DFT results

Cu in Fm-3m, cleavage on the (211) plane, cut between atomic planes 0.73 Å apart / r2SCAN / traction at a rigid opening displacement of 0.15 Å 13.0 GPa / traction at a rigid opening displacement of 0.3 Å 19.4 GPa / traction at a rigid opening displacement of 0.45 Å 22.0 GPa / traction at a rigid opening displacement of 0.53 Å 22.4 GPa / traction at a rigid opening displacement of 0.6 Å 22.2 GPa / traction at a rigid opening displacement of 0.8 Å 20.8 GPa